•Si≡N3 defect near the interface of Si3N4 on polar-face Al0.25Ga0.75N, 5.1 Å into the amorphous Si3N4 from interface 2, the N face, (000-1), of Al0.25Ga0.75N against Si3N4, total charge 0, reaction: among the atoms of Si-H + NH3, a step that breaks Si-H, Si-H and N-H and forms Si-H, Si-H and H-N by r²SCAN+rVV10 (remark: one path at one site in one model; a more direct path may be much lower; not checked against measurements) => ETS − [E(neutral passivated site) + E(NH3, gas)] 2.09 eV